Simulation summary

Q: What does r2SCAN+rVV10 give for Rb2PbUS4 (space group P2/m, no. 10)?
A: The atomic volume is 28.9 Å³ per atom.

Q: What does r2SCAN give for Ag3BS4 (space group Pmn2_1, no. 31)?
A: The atomic volume is 19.2 Å³ per atom.

Q: What does r2SCAN give for Hf4V2Ga3C3 (space group C2/c)?
A: The atomic volume is 14.5 Å³ per atom.

Q: What does r2SCAN give for LaYIr4Si4 (space group P4/mmm, no. 123)?
A: The atomic volume is 17.0 Å³ per atom.

Task: estimate the r2SCAN result for Sc2HfCo3 (space group P-3m1, no. 164).
Answer: atomic volume 15.6 Å³ per atom

Q: What does r2SCAN+rVV10 give for BaH2I (space group Fmmm, no. 69)?
A: The atomic volume is 25.6 Å³ per atom.

Task: estimate the r2SCAN result for NiCuSi (space group P6_3/mmc, no. 194).
Answer: atomic volume 11.2 Å³ per atom

Task: estimate the r2SCAN result for Y8CoAl3 (space group P6_3mc, no. 186).
Answer: atomic volume 26.1 Å³ per atom

Q: What does r2SCAN give for YMnAl3 (space group Pnma, no. 62)?
A: The atomic volume is 18.7 Å³ per atom.

Q: What does r2SCAN+rVV10 give for TiMo2Se4S2 (space group P3m1, no. 156)?
A: The atomic volume is 20.7 Å³ per atom.

Q: What does r2SCAN give for La3NiGa (space group C2/m)?
A: The atomic volume is 26.2 Å³ per atom.

Task: estimate the r2SCAN+rVV10 result for Cs2RbO (space group C2/m, no. 12).
Answer: atomic volume 49.6 Å³ per atom

Task: estimate the r2SCAN result for Y3Pd2In2 (space group Cmmm, no. 65).
Answer: atomic volume 23.8 Å³ per atom

Q: What does r2SCAN+U give for PbMgCo2F8 (space group P2/m, no. 10)?
A: The atomic volume is 13.3 Å³ per atom.

Task: estimate the r2SCAN+U result for Rb2USCl5 (space group I4mm).
Answer: atomic volume 31.3 Å³ per atom

Q: What does r2SCAN+rVV10 give for BaSm2Se4 (space group Pnma, no. 62)?
A: The atomic volume is 29.8 Å³ per atom.

Q: What does r2SCAN+rVV10 give for Y5BiSe5 (space group C2/m, no. 12)?
A: The atomic volume is 27.1 Å³ per atom.

Task: estimate the r2SCAN+U result for Na5Np3O12 (space group P-62m).
Answer: atomic volume 13.8 Å³ per atom

Task: estimate the r2SCAN result for Ag3S2 (space group Fdd2, no. 43).
Answer: atomic volume 20.2 Å³ per atom

Task: estimate the r2SCAN+rVV10 result for SrPb2Se3 (space group Immm, no. 71).
Answer: atomic volume 29.5 Å³ per atom

Task: estimate the r2SCAN result for Bi2CuIrO8 (space group Cmmm, no. 65).
Answer: atomic volume 12.4 Å³ per atom

Task: estimate the r2SCAN result for Ti4W2C3As3 (space group C2/c).
Answer: atomic volume 13.2 Å³ per atom

Task: estimate the r2SCAN result for ordered Hf0.75Zr0.25 (space group P6_3/mmc, no. 194).
Answer: atomic volume 22.6 Å³ per atom

Q: What does r2SCAN give for Y5BiP6 (space group C2/m, no. 12)?
A: The atomic volume is 23.4 Å³ per atom.

Q: What does r2SCAN+rVV10 give for GdInSe2 (space group R-3m, no. 166)?
A: The atomic volume is 28.5 Å³ per atom.

Q: What does r2SCAN+rVV10 give for C15H15N5O2 (space group P-1)?
A: The atomic volume is 9.2 Å³ per atom.

Q: What does r2SCAN give for YFe2Ge2 (space group I4/mmm)?
A: The atomic volume is 16.7 Å³ per atom.

Task: estimate the r2SCAN result for CuCoSe6 (space group P-1, no. 2).
Answer: atomic volume 22.1 Å³ per atom

Q: What does r2SCAN give for Mn8Ga4CN3 (space group P-3m1, no. 164)?
A: The atomic volume is 11.8 Å³ per atom.

Q: What does r2SCAN give for Co3Ga4 (space group C2/m, no. 12)?
A: The atomic volume is 13.2 Å³ per atom.

Q: What does r2SCAN give for Pd2Pt8Ga (space group C2/m)?
A: The atomic volume is 15.1 Å³ per atom.

Task: estimate the r2SCAN+rVV10 result for Tl2InGaBr6 (space group R-3, no. 148).
Answer: atomic volume 32.8 Å³ per atom